{"compound": "H2O/Al-terminated RuAl(100) with an O precoverage of 20.5 nm⁻²", "system": "simulation cell of 1.07 nm² in the surface plane", "method": "rev-vdW-DF2", "remark": "the surface itself rearranges; the layer has a lower arrangement that the search missed; may include a further rebuilding of the surface", "shortest interfacial O–Al bond, adsorbate O to surface Al [Å]": 1.95, "longest O-H bond length in the adsorbate [Å]": 1.03}
{"compound": "IGZO", "space_group": "P2/m, #10", "system": "lithium incorporated on the zinc sublattice adjacent to nitrogen incorporated on the oxygen sublattice, Ga and Zn ordered in rows, charge +3, spin 1/2, on the O site with 2 Ga and 2 Zn at a mean 1.99 Å, about C1 symmetry, nucleus: Ga with 5 O at 1.86 to 2.12 Å, 3.25 Å from the atom with the most spin", "method": "HSE", "remark": "the isotropic part lacks core polarization", "isotropic hyperfine parameter a(⁶⁹Ga) [MHz]": 26.9, "axial hyperfine coupling constant b of ⁶⁹Ga (with A∥ = a + 2b) [MHz]": 2.93}
{"compound": "aqueous SiHF2-H + F⁻ reaction (Si–H scission)", "system": "plus 3 explicit H2O, etchant conc. 1 M, proceeding associatively", "method": "ωB97M-V/C-PCM//B3LYP-D4", "remark": "this method missed its lab check; the change with temperature is unreliable", "log10 k (Eyring, per bond, k in s⁻¹, 80 °C, 1 M etchant)": -1.9}
{"compound": "the reaction MoO2(acac)2* + O* → MoO2(CH3C(O)CC(CH3)O)(acac)* + OH* on Mo(110)", "system": "acac: acetylacetonate", "method": "rev-vdW-DF2", "remark": "this method missed its lab check", "activation energy relative to the separately adsorbed reactants [eV]": 1.11}
{"compound": "isolated CO molecule on unsupported graphene with a V6 pore (one hexagon removed) lined by 6 N atoms in place of C", "method": "HSE06-D3(BJ) on r2SCAN+rVV10 geometries", "remark": "r2SCAN+rVV10 missed its lab check on the few such cases measured", "physisorption energy E_phys (negative if exothermic) [eV]": -0.204}
{"compound": "3C-silicon carbide", "system": "chlorine incorporated on the carbon sublattice, charge-state-specific ground-state geometry", "method": "DD-r2SCAN", "remark": "not checked against measurements", "(2+/+) CTL above the VBM [eV]": 2.10, "dε(+2/+1)/dP, referenced to the VBM [meV/GPa]": 2, "d(EC − ET)/dp, +2/+1 level [meV/GPa]": -4}
{"compound": "Si(100)-(2×1) with one Br on each dimer atom and adsorbed HF", "system": "molecularly adsorbed at 0.85 per nm²", "method": "r2SCAN+rVV10", "remark": "not checked against measurements", "binding energy to the surface (negative if bound) [eV]": -0.25}
{"compound": "Rh(cyclo[C(CHCH3)CHCHCHCH]) adsorbed on Rh(211)", "method": "optB88-vdW//rev-vdW-DF2", "remark": "the same calculation in rev-vdW-DF2 missed its lab check", "formation energy E_f with respect to solid rhodium and gaseous CH4 and H2 [eV]": 4.96}